Calculated properties

Within PET-MAD-S 1.6 (machine-learned potential), Ti5C2N3 [C2/m] is found to have a lowest q = 0 optical phonon frequency ν_opt (minus sign if imaginary) of 203.5 cm-1.

The (100) face of IrCoGeSi [P21] (4.6 Å thick film) was studied in DFT (r2SCAN), where its calculated Eg equals 0.00 eV.

Within PBE+D3(BJ), a sheet of LiO4I [I41/a] (5 layers) is found to have an E_vac − E_VBM of 8.59 eV.

The (0001) face of rhombohedral Sb [R-3m] (7.3 Å thick film) was studied in DFT (PBE) (remark: doubtful: it includes the strain energy of another functional's geometry), where its surface energy equals 0.17 J/m2.

A two-dimensional crystal of 1T-CrTe2 (3L) was studied in rev-vdW-DF2, where its WF equals 5.28 eV.

Within hybrid DFT (HSE06), the (11-20) face of GaAl2As2Sb [P3m1] (6.2 Å thick film) is found to have an electron affinity χ of 4.79 eV.

The (0001) face of 4H-Cu [P63/mmc] (4.1 Å thick film) was studied in RPBE, where its WF equals 4.65 eV. As measured, Cu (Fm-3m) has a work function of 4.5 eV (photoelectric).

Within rev-vdW-DF2, a neutral selenium-on-sulfur antisite in TaMoS2Se2 [P-6m2] (supercell of 24 atoms) (remark: doubtful) is found to have an electronic density of states near the Fermi level (within about 0.4 eV) of 0.383 states/eV per atom.

Ba3NBi [Pm-3m] was studied in rSCAN (remark: doubtful: it includes the strain energy of another functional's geometry), where its formation energy equals -0.90 eV per atom.

Within DFT (r2SCAN), the (010) face of W3MoSi8 [Immm] (3.9 Å thick film) is found to have an electronic density of states near the Fermi level (within about 0.2 eV) of 1.033 states/eV per atom.

Within DFT (r2SCAN), the (11-20) surface of ilmenite NaSbO3 [R-3] (10.7 Å film) is found to have an average nearest-neighbor distance of 2.028 angstrom, a distance between the top and bottom atomic planes of the slab of 10.31 angstrom and a shortest interatomic distance of 1.853 angstrom.

Mn substituting for W (site 1 of 2) in TlW6O18 [P6mm] (1 in 6) was studied in DFT (PBEsol), where its electronic density of states near the Fermi level (within about 0.4 eV) equals 0.129 states/eV per atom, its spin polarization around the Fermi energy equals 93.90 %, its net spin magnetization integrated over the cell equals 2.001 Bohr magnetons and its highest spin moment of any atom equals 1.665 Bohr magnetons.

Within optB88-vdW, the (010) face of Ta2AsP [Imm2] (6.7 Å thick film) (remark: doubtful) is found to have an electronic density of states near the Fermi level (within about 0.2 eV) of 0.453 states/eV per atom.

Within DFT (PBE), the (110) face of ScAg2Al [Fm-3m] (6.9 Å thick film) (remark: doubtful: it includes the strain energy of another functional's geometry) is found to have a surface energy of 1.26 J/m2.

Ti2N2S [Cmc21] was studied in DFT (PBEsol), where its mass density equals 2.924 g/cm^3, its average nearest-neighbor distance equals 1.968 angstrom, its a-axis lattice constant equals 11.31 angstrom, its unit-cell parameter b equals 5.902 angstrom, its cell parameter along the c axis equals 5.302 angstrom and its average bond length from S to its 2 closest atoms equals 2.279 angstrom.

Within PBE+D3(BJ), TlGaSeTe [P63mc] is found to have an a-axis lattice constant of 4.067 angstrom, a cell parameter along the c axis of 16.68 angstrom, a mass density of 6.682 g/cm^3, an average nearest-neighbor distance of 2.657 angstrom and a mean spacing of neighbouring layers of 8.340 angstrom.